NbCo₆Al₅ [Cmmm] by WC => net magnetic moment μ 0.18 μB per atom
Co2PtPd [P4/nmm] by LDA => net magnetic moment μ 1.05 μB per atom
Co₅CuTi₆ [Cmmm], (100)-plane biaxial strain: -2% by r2SCAN => net magnetic moment μ 0.31 μB per atom
Na₂ZnMnCl₆ [R3], constrained to the Na₂CdMnCl₆ lattice by PBEsol => net magnetic moment μ 0.50 μB per atom